At the r²SCAN level, a Zn atom (bonded to 4 O; 3.47 Å from the defect) at an O vacancy holding one H (charge -1; as H on metal; the missing O was bonded to 2 Ga and 2 Zn; nearest metals Ga at 1.8 Å, Zn at 2.5 Å, Ga at 2.9 Å, In at 3.3 Å and Zn at 3.5 Å) in low-density amorphous InGaZnO₄ (5.24 g/cm³) (remark: such values missed their lab check; a learned potential made the glass; it may ionize in a larger cell; metals trap two of the electrons, and in HSE06 such forms are almost never as stable as charge +1; includes a lasting rearrangement of the glass) shows a ⁶⁷Zn quadrupolar coupling constant C_Q of -32.6 MHz and a quadrupolar asymmetry of 0.68.